Calculated properties

compound, symmetry, system, theory, remark, result
CaMg5P4, P-3m1, at 600 K, r²SCAN, -, phonon frequency below which 50% of the heat is carried for a grain size of 100 nm 100 cm^-1; phonon frequency below which 90% of the heat is carried for a grain size of 100 nm 278 cm^-1
orthorhombic Cs3NbSe4 (cesium niobium selenide), "Pnma, #62", -, r2SCAN+rVV10, without LO-TO splitting, ω_max(Γ) 334 cm^-1
monoclinic HgC4N2H4Br2, "C2/m, #12", p-type transport, r2SCAN+SOC, -, maximum power factor per unit relaxation time (PF/τ) at room temperature 16 ×10¹⁰ W/(m K² s); maximum power factor per unit relaxation time (PF/τ) at 600 K 27 ×10¹⁰ W/(m K² s); maximum power factor per unit relaxation time (PF/τ) at 900 K 33 ×10¹⁰ W/(m K² s)
tetragonal Mg14ZnNiO16 (magnesium zinc nickel oxide), "P4/mmm, #123", -, r2SCAN+U, -, cV(298 K) 0.826 kJ/(kg K)
orthorhombic PdSn4 intermetallic, "Ccce, #68", -, r²SCAN, -, average on-site IFC (Pd) 98 N/m; average on-site IFC (Sn) 68 N/m
tetragonal Pr2BiN (praseodymium bismuth nitride), "P4/nmm, #129", conduction electrons, r2SCAN+SOC, "The undoped crystal's own electrons and holes change the coefficient by 10 μV/K or more up to 10²⁰ per cm³ at 300 K, up to 10²⁰ at 600 K and up to 10²¹ at 900 K, and the second set's often at heavier doping and lower temperature too. Those values, of which some even have their sign reversed, hang on the overlap, and on giving electrons and holes the same relaxation time. r2SCAN can close a real gap. In the DFT code and without spin-orbit coupling, HSE06 gives these bands no gap", maximum power factor per unit relaxation time (PF/τ) at room temperature 6.2 ×10¹⁰ W/(m K² s); maximum power factor per unit relaxation time (PF/τ) at 600 K 16 ×10¹⁰ W/(m K² s); maximum power factor per unit relaxation time (PF/τ) at 900 K 28 ×10¹⁰ W/(m K² s)
rhombohedral LaY3(BO3)4, "R32, #155", conduction electrons, r2SCAN+SOC, "The electrons are so heavy that they may hop rather than move in bands, which the calculation assumes", thermoelectric power at room temperature and a carrier density of 1e+18 cm⁻³ -753 uV/K; thermoelectric power at room temperature and a carrier density of 1e+19 cm⁻³ -554 uV/K; thermoelectric power at room temperature and a carrier density of 1e+20 cm⁻³ -356 uV/K; thermoelectric power at room temperature and a carrier density of 1e+21 cm⁻³ -155 uV/K
orthorhombic InNbTeO5(TeO3), "Pca2_1, #29", at T = 600 K, r²SCAN, -, phonon frequency below which 50% of the heat is carried for a grain size of 100 nm 70 cm^-1; phonon frequency below which 90% of the heat is carried for a grain size of 100 nm 549 cm^-1